the reaction Ru(CH2CHCHCH2)(CO)3* → Ru(CH2CHCHCH2)(CO)2* + CO* on Ru(0001) by rev-vdW-DF2 (remark: this method missed its lab check) -> activation barrier from the adsorbed reactant 0.70 eV, energy of the transition state relative to the gas-phase reactant -3.53 eV
elementary step cyclo[C(CC)CHCHCHCHCH]* → cyclo[C(CC)CCHCHCHCH]* + H* on the Mo(111) surface by rev-vdW-DF2 (remark: this method missed its lab check) -> activation barrier from the adsorbed reactant 0.70 eV
Al(CH3)Cl2* dissociation into AlCl2* and CH3* on Rh(211) by RPBE//rev-vdW-DF2 -> activation barrier from the adsorbed reactant 0.06 eV, energy of the transition state relative to the gas-phase reactant -1.29 eV